PBEsol (partly with r²SCAN force constants) + T-matrix and Boltzmann transport predicts that Nb on C's site in 4H-SiC [P63mc] (4H polytype, quasi-cubic (k) C site, charge +1, Nb relaxed off the site, no free-carrier scattering, 1e20 defects/cm³, averaged over directions) (remark: the same calculation in r2SCAN missed its lab check on dopants that give free carriers; the defect's scattering is probably a little low; from a small supercell, whose images affect the defect strongly) has a lattice thermal conductivity at 200 K of 198 W/(m K), a lattice thermal conductivity at 400 K of 93.2 W/(m K) and a lattice thermal conductivity at 600 K of 66.5 W/(m K).